First-principles data

Crystal & Symmetry & measured & Theory & Remark & Formation energy [eV per atom] \\
\hline
MgZn3S2Se2 & R3m & - & r2SCAN+rVV10 & doubtful: it includes the strain energy of another functional's geometry & -1.04 \\
gallium bismide (GaBi) & #221 & - & MACE-MPA-0 (machine-learned potential) & - & 0.09 \\
Pt6InSb & #123 & - & HSE06 hybrid DFT & doubtful: it includes the strain energy of another functional's geometry & -0.46 \\
Y3Ni4Ge4 & #71 & - & MS-PBEl & doubtful: it includes the strain energy of another functional's geometry & -0.77 \\
Cr2Mo5 & C2/m & - & MACE-MPA-0 (machine-learned potential) & - & 0.07 \\
tungsten(IV) oxide (WO2) & #141 & WO2 (P21/c): formation enthalpy -570 kJ/mol (298 K) & RPA@r2SCAN & - & -1.80 \\
C10H10Au2Cl2N2O2 & P-1 & - & DFT-LDA & doubtful: it includes the strain energy of another functional's geometry & -0.17 \\
La2NiSn & #62 & - & HSE06 hybrid DFT & - & -0.70 \\
CH7P7Se4 & #7 & - & r2SCAN+rVV10 & doubtful: it includes the strain energy of another functional's geometry & 0.12 \\
Zr5GaGe2 & I4/mcm & - & r2SCAN meta-GGA & - & -0.75 \\
Ta3VC4 & #221 & - & PET-MAD-S 1.6 (machine-learned potential) & - & -0.68 \\
YTiTaO6 & P42nm & - & SCAN & doubtful: it includes the strain energy of another functional's geometry & -3.45 \\
Sn2TiSe3Te3 & #156 & - & r2SCAN+rVV10 & - & -0.50 \\
CaSF6 & #12 & - & MS1 & doubtful: it includes the strain energy of another functional's geometry & -2.21 \\
TaTiCo6 & #107 & - & r2SCAN meta-GGA & doubtful & -0.12 \\
VCr2InB4 & #47 & - & r2SCAN meta-GGA & - & -0.35 \\